First-principles data

Q: What does PBEsol+SOC give for eta-AuSn4 in Ccce?
A: The electron-phonon resistivity at 300 K is 30.0 μΩ cm.